First-principles data

[r2SCAN meta-GGA] Sr2AlO3H (space group I4mm), Ga substituting for Al, 1 in 9: lattice parameter a = 3.765 Å, c = 12.85 Å, average of the 5 shortest interatomic distances from the doping site = 1.949 Å, ΔV_atom/V_atom = 0.601 %
[GGA-PBEsol] SrAg3Ga2 (space group P-1), neutral Ag vacancy (next to 5 Ag and 4 Ga), 24-atom cell: density of states N(E) averaged over approximately EF ± 0.4 eV = 0.440 states/eV per atom
[optB88-vdW] delta-SnAu, Ru(Au) center, site fraction 1/16: density of states N(E) averaged over approximately EF ± 0.4 eV = 0.375 states/eV per atom
[GGA-PBEsol] Y2CoNi3Si2Ge2 (space group I212121): calculated energy gap = 0.00 eV
[PET-MAD-S 1.6 (machine-learned potential)] tetragonal TaZr4N4 (space group I4/m): formation energy from the elements = -1.71 eV/atom
[optB88-vdW] trigonal Al8YCa3 (space group P3m1), neutral V(Ca) center (next to 12 Al, 3 Ca and 1 Y), supercell size: 36 atoms, reference: pure elements (remark: doubtful: it includes the strain energy of another functional's geometry): E_form = 1.89 eV
[r2SCAN meta-GGA] orthorhombic Zn3LaSi (space group Fmm2): lattice parameter a = 5.929 Å, lattice constant b = 5.943 Å, c = 10.64 Å, density = 6.433 g/cm³, avg. NN distance rNN = 2.627 Å, average distance from Si to its 5 nearest neighbors = 2.537 Å
[r2SCAN+D3(BJ)] monoclinic AuPO4 (space group C2/c): average volume per atom = 13.5 Å³ per atom
[GGA-PBEsol] tetragonal Mn4V5Ti (space group P4/mmm): lowest optical-branch frequency at the BZ center (negative for an imaginary mode) = 76.00 1/cm
[PBEsol+SOC] La3RuSn, (010) film, about 7 Å thick (on the ordered crystal's own axes): density of states N(E) averaged over approximately EF ± 0.2 eV = 0.856 states/eV per atom
[GGA-PBEsol] tetragonal MnNb2Si2 (1 0 0) (space group P4/mbm), 12.6 Å thick (remark: not the ground state): work function Φ = 4.18 eV
[r2SCAN+SOC] triclinic Al2Ga6N5As3 (space group P1): density of states N(E) averaged over approximately EF ± 0.4 eV = 0.041 states/eV per atom
[SevenNet-0 (machine-learned potential)] Cs2BrClF12 (space group R-3): average volume per atom = 18.2 Å³ per atom
[PET-OMat-S (machine-learned potential)] tetragonal CuBaPS4 (space group I-4): G_VRH = 9.56 GPa, polycrystalline Young's modulus (Hill) = 26.08 GPa, single-crystal elastic constant C11 = 63.69 GPa, single-crystal elastic constant C12 = 27.78 GPa, single-crystal elastic constant C13 = 28.11 GPa, single-crystal elastic constant C33 = 27.69 GPa
[evGW0@r2SCAN] orthorhombic KRbS (space group Pnma): calculated widest DOS gap near the Fermi level EF = 4.127 eV, calculated energy gap between occupied and unoccupied states = 4.127 eV
[DFT-LDA] LiTl (space group Pm-3m), (110) surface, 21.7 Å film: work function Φ = 3.76 eV